[HISS] diamond cubic Si (space group Fd-3m), Pt_Si–Na_i center, total magnetic moment 1 μB for q = 0 and 0 μB for q = -1 (remark: the spin is unsure; from an extrapolated curve; such barriers missed their lab check, and real ones can be far lower): classical capture barrier from the configuration-coordinate curves (hole capture at charge -1) = 1.29 eV
[a collision-limit estimate on PBE0-D3(BJ)] the gas-phase reaction InMe2(CH2SiMe3) → InMe2 + CH2SiMe3 (remark: not checked against measurements): log10 of an upper bound on the high-pressure rate constant in s⁻¹ (200 °C) = -9.2, log10 of an upper bound on the high-pressure rate constant in s⁻¹ (300 °C) = -4.1, log10 of an upper bound on the high-pressure rate constant in s⁻¹ (400 °C) = -0.5
[ωB97M-V//ωB97X-D3(BJ)] e + SiH3(SH) → H + SiH2(SH)+ + 2e (dissociative ionization, gas phase) (remark: not checked against measurements): thermochemical threshold energy at 0 K = 11.03 eV
[RPBE//r2SCAN+rVV10] H-adsorbed InP(110) (θ = 5.4 H/nm², initially adsorbate-free surface), removal of one surface atom as InH(g), lateral cell area of 1.47 nm² (remark: not checked against measurements; an upper bound): removal energy (at the easiest site found, with any ligands taken from the surface) = 2.98 eV